Sr3Cu4P4F2 (space group No. 139) / r2SCAN / formation energy -1.5 eV per atom
PNCl2 (space group Cmc21) / r2SCAN+rVV10 / formation energy -0.8 eV per atom [experiment: P4N4Cl8 (phase not stated): formation enthalpy = -259.2 kcal/mol (relative to white phosphorus)]
TlCrO3 (space group Pnma) / HSE06 / theoretical electronic band gap 1.3 eV
Ba2GaGeN (space group No. 11) / r2SCAN / electron effective mass m* 0.45 m0
PbGe4S5 (space group No. 38) / vdW-DF3-opt2 / V/N 22 Å3/atom
LiTlSb2 (space group No. 123) / r2SCAN+rVV10 / spectral bandwidth of optical hyperbolicity 0.00 eV / C* 1 / L* 81 / color coordinate a* 0.00 / b* value 1 / minimum plasma energy over polarizations 3.30 eV
SrCa2WO6 (space group No. 146) / a learned potential, harmonic, on a structure that the potential relaxed and DFT didn't / frequency of the softest zone-centre optic mode with a machine-learning interatomic potential (negative when imaginary) 131 cm^-1 / highest Γ-point phonon frequency without LO-TO splitting (machine-learning potential) 823 cm^-1 / lowest vibrational wavenumber among modes that double the unit cell (machine-learned force field, negative when imaginary) 58 cm^-1 / imaginary soft-mode frequency from an ML potential (most negative value, 0 if none) 0 cm^-1 / upper limit of the phonon spectrum predicted by an ML potential 825 cm^-1 / first moment of the normalised phonon DOS from a machine-learned potential 335 cm^-1
CsAgSnF6 (space group No. 149) / r2SCAN / formation energy -2.5 eV per atom
NiP4 (space group No. 4) / r2SCAN / V/N 16 Å3/atom
TaNF (space group No. 59) / r2SCAN+rVV10 / photon-energy span of the optically clear window above the lowest-lying plasmon mode 0.42 eV / spectral bandwidth of optical hyperbolicity 2.98 eV / C* 2 / L* 70 / color coordinate a* -1 / b* value -2
CoAl2 (space group No. 225) / PBEsol / net spin moment 0.0 μ_B/atom
TiPN3 (space group No. 26) / r2SCAN / net spin moment 0.0 μ_B/atom
Na4ZnPCl3 (space group No. 194), gap: HSE06, wavelength: 589, thickness: 500 / r2SCAN with independent particles and HSE06's gap, where absorption reaches 1 per μm / optical absorption edge taken at α = 1 μm⁻¹ 2.45 eV
EuGdAlO4 (space group No. 107) / r2SCAN / net spin moment 0.0 μ_B/atom
NaMo3S3 (space group No. 12) / r2SCAN+rVV10 / formation energy -0.8 eV per atom
LaGaSe2 (space group R-3m) / r2SCAN / theoretical minimum direct band gap 2.05 eV
LaMg2Al (space group F-43m) / PBEsol with the coupling to phonons / Sommerfeld coefficient 3.69 mJ/(mol K²)
PbGeF4 (space group No. 129) / r2SCAN+rVV10 / formation energy -2.4 eV per atom
Ba3Ce2O7 (space group No. 36) / r2SCAN (remark: without LO-TO splitting) / highest phonon wavenumber at q = 0 (without LO–TO splitting) 663 cm^-1
tin(IV) sulfide (space group No. 166), temperature: 600, doping: 20 / r2SCAN's bands with HSE06's correction to the gap (with spin-orbit coupling) / theoretical band gap (+) or band overlap (−) with spin–orbit coupling 1.96 eV
La4PtZn (space group Pmn21) / linear response in r2SCAN / λe-ph 1.08
SrAl4 (space group I4/mmm), compare: elements / RPBE / volume calculated with the RPBE functional 23.02 Å3/atom / ΔEf (RPBE) -0.215 eV per atom
PdSiS3 (space group No. 51) / HSE06 / theoretical electronic band gap 2.4 eV
Li2ThN2 (space group No. 164) / TASK / theoretical Eg,dir^TASK − Eg,fund^TASK 0.17 eV